Simulation summary

Compound & System & Functional & Remark & Integrated s spin density within the atom's PAW sphere [electrons] & p-orbital spin population in the atom's PAW sphere [electrons] \\
\hline
a-GaZnO (Ga:Zn = 2:1) & O atom (neighbours Ga at 1.80 Å (which has 3 O), Ga at 1.84 Å (4 O), Zn at 2.00 Å (4 O); 2.81 Å from the defect) at an O vacancy (charge +1; the missing O was bonded to 2 Ga and 1 Zn; nearest metals Ga at 1.7 Å, Ga at 1.7 Å, Zn at 2.1 Å, Zn at 3.6 Å and Zn at 3.8 Å) & HSE06 on r²SCAN geometries & a learned potential made the glass; this form is never the stable one in HSE06 & 0.004 & 0.044 \\